DFT results

## HSe2Ta (space group R3m)
r2SCAN+D3(BJ) results
mean atomic volume: 16.8 Å³/atom

## Ca2N2Ni (space group I4/mmm)
PBEsol results
remark: doubtful: it relaxed to a cell whose proportions differ from the given one's by over 8%
ΔH_f: -0.74 eV atom⁻¹

## half-Heusler HfRhAs (space group F-43m)
LDA results
remark: doubtful: the gap is so narrow that the bands may be inverted
hole effective mass m_h* harmonically averaged over directions: 0.188 m₀

## BaLaNaS3 (space group Cmcm)
HSE06 results
D_calc: 3.993 g/cm3
average nearest-neighbor distance: 2.750 Å
unit cell dimension a: 4.360 Å
b-axis lattice constant: 13.90 Å
lattice parameter c: 10.85 Å
average bond length from Na to its 4 closest atoms: 2.607 Å

## D022 Al3Zr
OFR2 results
mean atomic volume: 17.3 Å³/atom

## AsB7N6 (space group R3m)
PBEsol results
density of states within about 0.4 eV of the Fermi energy: 0.062 states/eV per atom

## Cl6HfHg (space group R-3), uniaxially strained by +3% along [0001]
HISS results
calculated direct band gap: 3.936 eV

## Cr6Al2GaC3 (space group C2/m)
rev-vdW-DF2 results
remark: doubtful: it includes the strain energy of another functional's geometry
ΔH_f: -0.12 eV atom⁻¹

## Al2NP (space group P3m1), -1% (0001) biaxial strain
PBEsol results
min. optical phonon freq. at Γ (imag. as negative): 72.32 cm^-1

## BiSb3Se4Te2 (space group Pm)
HISS results
calculated bandgap energy: 0.93 eV

## Pt5In (space group P-62m), +1.6% biaxial strain in the (0001) plane
vdW-DF-cx results
mean atomic volume: 16.1 Å³/atom

## Al5W (space group R32), uniaxially strained by +2.4% along [1-100]
PBEsol results
calculated bandgap energy: 0.00 eV

## Cu2MnSSe3Sn (space group Cm)
MACE-MPA-0 (machine-learned potential) results
Hill shear modulus: 17.19 GPa
Young's modulus (Voigt–Reuss–Hill average): 46.54 GPa
Poisson's ratio (Voigt–Reuss–Hill average): 0.354
polycrystalline longitudinal sound velocity: 3.868 km/s
transverse acoustic velocity v_T in polycrystalline form: 1.839 km/s
θ_D from the mean sound velocity: 215.7 K

## CdInLiSe3 (space group Cm)
r²SCAN results
remark: without LO-TO splitting
ω_max(Γ): 368 cm^-1

## BaCa2LiSr (space group P4/mmm)
PET-OMat-S (machine-learned potential) results
min. optical phonon freq. at Γ (imag. as negative): 11.37 cm^-1

## O6PbSc2Sn (space group R3), (0001) biaxial strain, ε_∥ = +3%, ε_⊥ = 0
SevenNet-l3i5 (machine-learned potential) results
min. optical phonon freq. at Γ (imag. as negative): 63.11 cm^-1